TaLaO4 (P2/c) was studied in r2SCAN, where its share of the positive part of the expansion at 300 K that modes with a negative Grüneisen parameter cancel, by r2SCAN equals 0.00 %, its mean linear thermal expansion at 300 K in the full quasi-harmonic approximation by r2SCAN equals 7.7 10⁻⁶/K, its highest thermal expansion in any direction at 300 K by r2SCAN equals 12.3 10⁻⁶/K, its lowest thermal expansion in any direction at 300 K by r2SCAN equals -0.4 10⁻⁶/K and its thermal expansion along the least expanding axis at 300 K by r2SCAN equals -0.4 10⁻⁶/K. In the lab, TaLaO4 (layered perovskite) shows a linear thermal expansion coefficient of 5.33 10⁻⁶/K (dilatometry).

Within r2SCAN+rVV10, LiSb2(211) surface (Fm-3m) is found to have a work function of 3.75 eV.

Al5Ga4Ni(103) surface (P4/mmm) (spin-unpolarized) was studied in r2SCAN, where its work function equals 4.26 eV.

Sn3S5 (R3m) was studied in HSE06+D3, where its calculated band gap equals 1.07 eV.

Ge2As2S7 (Fdd2) was studied in r2SCAN (remark: without LO-TO splitting), where its top optical phonon equals 439 cm-1.

Cr2O3 (Pbca) was studied in r2SCAN+U, where its energy of formation equals -2.35 eV/atom. In experiments on Cr2O3 (hexagonal, R-3c), the formation enthalpy is -1128.4 kJ/mol (298 K).

Within r2SCAN+rVV10, Al10As4S9 (R3) is found to have a net moment of 0.00 μB/atom.

Within HSE06, TlGe2PTe4 (R3m) is found to have a calculated least direct gap of 0.75 eV.

Ge7Se (C2/m) was studied in HSE06, where its volume equals 23.6 Å³/atom.

Within r2SCAN, CrB-type HfAl (Cmcm) is found to have a density of 9.09 g/cm³, an energy above competing phases of 20 meV/atom, a cohesive energy of 5.43 eV/atom and a states at Fermi level of 0.51 per eV per atom. Experimentally, it has a density of 9.07 g/cm³ (Bf type, powder, X-ray density from cell).

HgAsP (Pna21) (temperature: 600, bands: hse06, carriers: holes, doping: 19) was studied in strained cells' levels (r2SCAN, without spin-orbit coupling), where its holes' deformation potential equals 2.1 eV.

Within r2SCAN+rVV10, Be4ZnTe5 (R3m) is found to have a shear modulus of 38 GPa and a Young's modulus of 93 GPa.

TlHf2C MAX phase was studied in PBEsol, where its phonon-limited resistivity at 300 K equals 11.3 μΩ cm.

Pt3FeO6 (Cmmm) was studied in r2SCAN+U, where its shear modulus equals 80 GPa and its Young's modulus equals 215 GPa.

Within r2SCAN+rVV10, Ga3CuBa2 (P-6m2) is found to have a calculated band gap of 0.00 eV.

Be2SiON2 (I-4m2) was studied in HSE06, where its calculated band gap equals 5.44 eV.

Within PBEsol, Ti2N (Pbcn) is found to have a bulk modulus of 213 GPa.

Within r2SCAN+rVV10, InPb5Te4 (I4/mmm) is found to have a net moment of 0.00 μB/atom.

InYN2 (R-3m) was studied in r2SCAN+rVV10, where its density equals 7.13 g/cm³, its energy above competing phases equals 64 meV/atom and its cohesive energy equals 5.17 eV/atom.

Within HSE06, AgAs2 (C2/m) is found to have a calculated band gap of 0.00 eV.

Within r2SCAN+rVV10, Be3PoTe2 (P3m1) is found to have a volume of 23.3 Å³/atom.

Sn2GeTe3 (P31) was studied in HSE06, where its calculated least direct gap equals 0.72 eV.

HfInCuS3 (Cmcm) (temperature: 900, bands: hse06, carriers: electrons, doping: 19) was studied in strained cells' stresses (r2SCAN), where its longitudinal modulus, as AMSET was given it equals 79 GPa.

Within r2SCAN, Al3Mg4ScB16(10-18) surface (P6/mmm) is found to have a work function of 3.85 eV.